DFT results

* rhombohedral Ba2BiTaO6 (space group R-3, no. 148), under biaxial strain of +0.8% in the (10-10) plane: DFT-PBE (remark: doubtful: the cells may differ in a second way, such as a distortion that only some of them made, so their differences needn't come from the stated change) energy relative to the unstrained structure 0.146 meV per atom, mean in-plane stress (negative in compression) 0.772 GPa
* Sn2S3Se (space group Cm): PBE+D3(BJ) energy relative to the ordered P21/m structure 1.295 meV per atom
* rhombohedral RuMn3Te8 (space group R-3, no. 148): PET-OMat-S (machine-learned potential) K_0 96 GPa
* rhombohedral YFeO3 (yttrium orthoferrite) (space group R-3, no. 148): DFT-HSE06 computed band gap 3.49 eV; vs experimental value: YFeO3 (Pnma): band gap 2.6 eV (n-type electrode)
* orthorhombic NbMoB4 (space group Pmmm, no. 47): DFT (LDA) density of states within about 0.2 eV of the Fermi energy 0.398 states/eV per atom
* tetragonal Ca3Cd3Sb4 (space group P-42m, no. 111), under 6 GPa pressure: DFT-HSE06 computed band gap 1.23 eV
* orthorhombic HfZr3Se8 (space group Pmm2, no. 25): SevenNet-l3i5 (machine-learned potential) (remark: doubtful: it relaxed to a cell whose proportions differ from the given one's by over 8%) V/N 24.1 Å³ per atom
* γ-Si3N4 (space group Fd-3m), +1.6% biaxial strain in the (110) plane: GFN1-xTB (tight binding) orientationally averaged effective hole mass (harmonic average) 0.906 m₀, energy relative to the unstrained structure 7.939 meV per atom, mean in-plane stress (negative in compression) 8.591 GPa
* trigonal In2BSb3 (space group P-3m1, no. 164), under biaxial strain of +2% in the (11-20) plane: DFT-PBEsol (remark: doubtful) energy relative to the unstrained structure 5.534 meV per atom
* trigonal GST-147: DFT (LDA) formation energy -0.11 eV per atom; vs experimental value: formation enthalpy -135.32 kJ/mol, or -0.11687 eV/atom (layered tetradymite-like, 298 K, silver-saturated, extrapolated from 455-505 K, EMF of galvanic cells)
* CuAu-ordered Ga2PAs, under biaxial strain of -3% in the (001) plane: DFT-r2SCAN (remark: without LO-TO splitting) highest optical phonon frequency at Γ 375 cm⁻¹
* trigonal WMoSTe3 (space group P3m1, no. 156), -1% uniaxial strain parallel to [11-20]: rev-vdW-DF2 average transverse strain 0.189 %
* Sn5S7Se3 (space group P3m1): optB88-vdW electron effective mass m* 0.35 m₀
* trigonal SrAl2Si2 (space group P-3m1, no. 164), under biaxial strain of +3% in the (0001) plane: DFT-PBE density of states within about 0.2 eV of the Fermi energy 0.172 states/eV per atom, energy relative to the unstrained structure 16.85 meV per atom, mean in-plane stress (negative in compression) 3.716 GPa
* spinel MgNi2O4, ferromagnetic configuration: DFT-r2SCAN density of states within about 0.4 eV of the Fermi energy 0.441 states/eV per atom, spin polarisation of the electronic states near the Fermi level 99.99 %, max. atomic spin moment m_s 0.946 μ_B
* Mg2Hg3Zn3S8 (space group P3m1), -1% biaxial strain in the (0001) plane: DFT-PBE energy relative to the unstrained structure 1.528 meV per atom, mean in-plane stress (negative in compression) -0.978 GPa
* cubic Li2PdIn (space group F-43m, no. 216), lattice parameters set to Li2PdAl values: WC total DOS at the Fermi energy 0.342 states/eV per atom, average electron speed at the Fermi level 9.398 10⁵ m/s
* monoclinic Ba4Cu2O3Se3 (space group Cm, no. 8): MACE-MPA-0 (machine-learned potential) (remark: doubtful: it relaxed to a cell whose proportions differ from the given one's by over 8%) formation energy -1.61 eV per atom
* monoclinic Ag3Cu3Sn2 (space group Pm, no. 6), under biaxial strain of +1.6% in the (001) plane: DFT-r2SCAN longest Cu bond length in the first coordination shell 3.305 Å, out-of-plane strain normal to (001) -2.662 %
* orthorhombic In8N7As (space group Fmm2, no. 42): PET-OMat-S (machine-learned potential) lowest zone-centre optic mode frequency (negative when imaginary) 66.59 cm⁻¹
* HfSi3O8 (space group C2), -0.8% uniaxial strain along [001]: PET-OMAD-S (machine-learned potential) V/N 17.9 Å³ per atom
* TaGeSi (space group I4mm), +1.5% biaxial strain in the (001) plane, other dimensions held: DFT-r2SCAN density of states within about 0.2 eV of the Fermi energy 0.275 states/eV per atom, average electron speed at the Fermi level 8.100 10⁵ m/s
* hexagonal RbNiBr3 (rubidium nickel tribromide) (space group P6_3/mmc, no. 194), lattice parameters set to RbNiCl3 values: PBEsol+U total magnetic moment per atom 0.40 μB per atom
* tetragonal Zr2N (space group P4_2/mnm, no. 136): optB88-vdW density of states within about 0.2 eV of the Fermi energy 0.534 states/eV per atom
* orthorhombic Ti2WMoSi4 (space group Pmm2, no. 25), under biaxial strain of -3% in the (001) plane: DFT-PBEsol V/N 14.1 Å³ per atom
* double perovskite Ba2ZnOsO6, under 3 GPa pressure: DFT (LDA) density of states within about 0.2 eV of the Fermi energy 0.592 states/eV per atom, spin polarisation of the electronic states near the Fermi level 47.91 %, max. atomic spin moment m_s 0.888 μ_B
* orthorhombic AuCuSn2 (space group Imm2, no. 44): MACE-MPA-0 (machine-learned potential) V/N 21.7 Å³ per atom
* HfSnSe4 (space group P-3m1), -0.8% biaxial strain in the (0001) plane: MACE-MPA-0+D3(BJ) (machine-learned potential) energy relative to the unstrained structure 1.267 meV per atom, mean in-plane stress (negative in compression) -1.030 GPa
* tetragonal ZrTiPd2Sn2 (space group P-4m2, no. 115): DFT-PBE K_0 118 GPa
* cubic BaCaTi2O6 (space group Fm-3m, no. 225), (111) plane strained biaxially by +1.5%, remaining dimensions unchanged: SevenNet-0 (machine-learned potential) energy relative to the unstrained structure 6.796 meV per atom, mean in-plane stress (negative in compression) 5.657 GPa
* HfZr2TiO8 (space group Pm), -0.5% uniaxial strain along [001]: DFT-PBEsol orientationally averaged effective hole mass (harmonic average) 2.529 m₀, energy relative to the unstrained structure 0.078 meV per atom, longitudinal stress in uniaxial tension (+) or compression (−) -0.196 GPa
* hexagonal Zr6BSnSi (space group P-62m, no. 189): DFT (LDA) (remark: doubtful: it includes the strain energy of another functional's geometry) energy relative to the ordered P-6 structure 7.644 meV per atom